With r2SCAN, we obtain for Gd_Be in alpha-BeO a closest gadolinium–oxygen distance, charge state +1 of 2.06 Å, a displacement of Gd from the lattice site in charge state +1 of 0.02 Å, a closest gadolinium–oxygen distance, charge state 0 of 2.10 Å, a displacement of Gd from the lattice site in charge state 0 of 0.12 Å, a closest gadolinium–oxygen distance, charge state -1 of 2.07 Å and a displacement of Gd from the lattice site in charge state -1 of 0.28 Å.